Calculated properties

Calculations on a 2D slab of Na₂HfI₆ [No. 148] (number of layers: 3) with HSE06+D3 yield a cleavage energy of 0.1 J/m².

Calculations on a 2D slab of In₂Ga₂Se₅Te [No. 8] (1L) with rVV10 yield a mean electron effective mass of 0.17 electron masses.